First-principles data

[r2SCAN+rVV10] C12H12CrO6 (space group R3): calculated minimum direct energy gap = 3.55 eV
[HSE06 hybrid DFT] K6TeO6 (space group R-3): calculated minimum direct energy gap = 3.38 eV, calculated band-gap energy (incl. SOC) = 3.36 eV, calculated direct gap Eg,dir with spin-orbit coupling included = 3.37 eV
[HSE06 hybrid DFT] InPaI6 (space group C2/m): calculated minimum direct energy gap = 1.80 eV, calculated band-gap energy (incl. SOC) = 1.53 eV, calculated direct gap Eg,dir with spin-orbit coupling included = 1.63 eV
[r2SCAN+rVV10] KCrS3 (space group Immm): calculated minimum direct energy gap = 1.11 eV